Calculations on Cd4MgSe2Te3 (Imm2) with r2SCAN0 yield a theoretical bandgap energy of 2.6 eV.
With B1WC, we obtain for Rb2Ga2SiGe (P-6m2, no. 187) a theoretical bandgap energy of 0.7 eV.
Calculations on TiCu2Al2 (I4/mmm, no. 139) with GGA-PBEsol yield an electronic density of states near the Fermi level (within about 0.2 eV) of 0.423 states/eV per atom, a DOS spin polarization near EF of 12.81 % and a highest spin magnetic moment among all atomic sites of 0.612 μ_B.
Calculations on Al4BAs3Bi2 (R3m, no. 160) with HSE (remark: doubtful: it includes the strain energy of another functional's geometry) yield a formation enthalpy of 0.0 eV/atom.